First-principles data

crystalline WAlC2/a-Al2O3, interfacial oxygen 4.5 nm⁻² | r2SCAN meta-GGA (remark: a learned potential made the glass) | vacuum WF of the gate electrode with the dielectric removed: 4.957 eV
MgSiN2(010) [Pna21]/GeS(001) [Pnma] | r²SCAN+rVV10 | work of separation (WoS): 0.74 J/m² | shortest nearest-neighbor distance across the interface: 1.89 angstrom | interface dipole: -0.87 eV